Calculated properties

compound & system & functional & remark & areal density of electrode–oxide W-Hf bonds [per nm²] & d_avg(W-Hf) across the electrode/oxide interface [angstrom] & areal density of electrode–oxide W-O bonds [per nm²] & d_avg(W-O) across the electrode/oxide interface [angstrom] \\
\hline
stack of orthorhombic Hf0.5Zr0.5O2 between W(001) electrodes & at interface 1 & r2SCAN & one small model of the interface & 4.5 & 3.31 & 9.8 & 2.09 \\